DFT results

low-temperature triclinic iridium ditelluride
functional: r²SCAN+rVV10
maximum ρλ over the transport axes: 84.0 ×10⁻¹⁶ Ω m²